DFT results

formula  system  functional  result
gallium(III) nitride  manganese–scandium complex (MnGa–ScGa), charge -1, spin 5/2, about Cs symmetry, nucleus: Ga with 4 N at 1.91 to 1.96 Å, 3.21 Å from the atom with the most spin, mean of 4 alike  HSE06  ⁶⁹Ga quadrupole coupling constant -11.3 MHz; nuclear quadrupole coupling asymmetry η 0.27; Voronoi spin population of the atom 0.009 electrons; s-orbital spin population in the atom's PAW sphere 0.002 electrons; p-projected spin magnetization within the atom's PAW sphere 0.003 electrons; d contribution to the site's PAW-sphere spin magnetisation 0.003 electrons
monoclinic gallium(III) oxide  calcium–fluorine complex (CaGa–FO), charge +1, spin 1/2, on the O site with 3 Ga at a mean 1.91 Å and the Ga site with 6 O at a mean 2.00 Å, about C1 symmetry, nucleus: Ga with 4 O at 1.80 to 1.90 Å, 1.9 Å from the atom with the most spin  DD-PBE0 on HSE06 geometries  ⁶⁹Ga quadrupole coupling constant 35.9 MHz; Voronoi spin population of the atom -0.005 electrons